DFT results

- K4ZnF6 (R-3c, No. 167): DFT-r2SCAN m*_DOS (electrons) 0.55 m_e, effective density of states in the conduction band at 300 K 1e+19 cm^-3, energy of the next conduction band above the lowest one 2.02 eV, effective mass of holes 19 m_e, hole DOS mass mdh 21 m_e, effective DOS Nv (T = 300 K) 2.3e+21 cm^-3
- Sc2AuGa3 (Pmm2): DFT-r2SCAN N(EF) 0.51 per eV per atom
- LiTiIrSi (F-43m, No. 216): DFT-r2SCAN splitting of the top two valence bands 0.00 eV
- Na3PrTm2S6 (C2/m, No. 12): DFT-r2SCAN distance between the nearest thulium and sulfur atoms 2.72 angstrom, distance between the nearest sodium and sulfur atoms 2.84 angstrom, distance between the nearest praseodymium and sulfur atoms 2.84 angstrom
- La2Tc2Cl (P63/mmc, No. 194): r²SCAN+rVV10 number of electrons in occupied 5d states per La atom 2.0, occupied La 5d band centre relative to EF -2.24 eV, number of electrons in occupied 4f states per La atom 0.2, occupied La 4f band centre relative to EF -2.09 eV, number of electrons in occupied 4d states per Tc atom 6.1, occupied Tc 4d band centre relative to EF -2.66 eV
- Zr4AuGa (P4/mcc): DFT-r2SCAN worst-axis ρ0λ 22.7 ×10⁻¹⁶ Ω m²
- RbMg4BiSb2 (P4/mmm, No. 123): r²SCAN+rVV10 average QTAIM charge of Rb 0.80 e, average QTAIM charge of Mg 1.53 e, average QTAIM charge of Bi -2.47 e, average QTAIM charge of Sb -2.23 e
- Mn2Ni9As (P4/mmm): DFT-r2SCAN number of electrons in occupied 3d states per Mn atom 5.7, occupied Mn 3d band centre relative to EF -2.65 eV, number of electrons in occupied 3d states per Ni atom 8.8, occupied Ni 3d band centre relative to EF -2.19 eV, number of electrons in occupied 4s states per As atom 1.7, occupied As 4s band centre relative to EF -12.57 eV
- CeCdBi2 (I4/mmm, No. 139): r²SCAN+rVV10 local magnetic moment on Ce 1.12 Bohr magnetons
- Hf2Ni2Sn (Cmmm): DFT-r2SCAN real dielectric function ε1(633 nm) 6.1, imaginary part of the relative permittivity at 633 nm 14
- FrAuO2 (Cmcm, No. 63): r²SCAN+rVV10 m*h,∥c 0.94 m_e, hole effective mass along a 4.7 m_e, mh* along b 27 m_e
- NdZn (Pm-3m): DFT-r2SCAN Nd 5d PDOS at EF (states/eV/Nd atom) 1.70, Zn 3d PDOS at EF (states/eV/Zn atom) 0.021